Simulation summary

Within MACE-MPA-0 (machine-learned potential), Ta₂AlCN₂ (Pm, #6) is found to have an E_form of -0.5 eV atom⁻¹. Within revTPSS, CaPbTi₂O₆ (Pmm2, #25) (remark: doubtful: it includes the strain energy of another functional's geometry) is found to have an E_form of -2.7 eV atom⁻¹. Pb₄Fe₆O₁₃ (Fmm2, #42) was studied in PBE+U, where its E_form equals -1.6 eV atom⁻¹. Within r2SCAN, BaCaTiO4 (I4mm) is found to have an E_form of -3.3 eV atom⁻¹. Within PBE, titanium orthosilicate (P2₁, #4) (remark: doubtful: it includes the strain energy of another functional's geometry) is found to have an E_form of -2.9 eV atom⁻¹. zinc germanium nitride (Ima2, #46) was studied in r2SCAN, where its E_form equals 0.1 eV atom⁻¹. Within MACE-MPA-0 (machine-learned potential), SnC7 (P-43m) is found to have an E_form of 1.3 eV atom⁻¹. Within LDA, AsGaSe₂Te (R3m, #160) (remark: doubtful: it includes the strain energy of another functional's geometry) is found to have an E_form of -0.2 eV atom⁻¹. Ni₃AsO₄F₃ (R3, #146) was studied in PBE+U, where its E_form equals -1.7 eV atom⁻¹. Within PBE, InYAl₄N₆ (P3m1, #156) (remark: doubtful: it includes the strain energy of another functional's geometry) is found to have an E_form of -1.0 eV atom⁻¹. Within PBE, HfZrTaN₃ (P3̄m1, #164) (remark: doubtful: it includes the strain energy of another functional's geometry) is found to have an E_form of -1.6 eV atom⁻¹. KYTi₂O₆ (P4/mmm, #123) was studied in PBE, where its E_form equals -3.0 eV atom⁻¹. barium cuprate (Pmma, #51) was studied in PBEsol (remark: doubtful), where its E_form equals -1.7 eV atom⁻¹. Within PBEsol, Sn2SbAuSe5 (P3m1) (remark: doubtful: it includes the strain energy of another functional's geometry) is found to have an E_form of -0.2 eV atom⁻¹. TaCrN₂ (P3m1, #156) was studied in r2SCAN (remark: doubtful: it includes the strain energy of another functional's geometry), where its E_form equals -0.7 eV atom⁻¹. Within PET-OMAD-S (machine-learned potential), Al₃GaP₂As₂ (Fmm2, #42) is found to have an E_form of -0.5 eV atom⁻¹. In₂AlP₂As (P3m1, #156) was studied in r2SCAN, where its E_form equals -0.5 eV atom⁻¹. Within LDA, NiAs-type IrSn (P6₃/mmc, #194) (remark: doubtful: it includes the strain energy of another functional's geometry) is found to have an E_form of -0.1 eV atom⁻¹. ruthenium monosilicide (P6₃/mmc, #194) was studied in PBEsol, where its E_form equals -0.4 eV atom⁻¹. Experimentally, RuSi (phase not stated) has a formation enthalpy of -67 kJ/mol (298 K). Within MACE-MPA-0 (machine-learned potential), HfV₃Se₈ (P1, #1) is found to have an E_form of -0.6 eV atom⁻¹. Within PBEsol, SiGe (I2₁2₁2₁, #24) is found to have an E_form of 0.0 eV atom⁻¹. Within optB88-vdW, SbNbAs₂Cl₂ (P6̄m2, #187) is found to have an E_form of -0.3 eV atom⁻¹. Mg₂Bi₂O₇ (C2/m, #12) was studied in PBEsol, where its E_form equals -1.4 eV atom⁻¹. Within MACE-MPA-0 (machine-learned potential), Sr₂RuHfO₆ (I4/m, #87) is found to have an E_form of -2.7 eV atom⁻¹.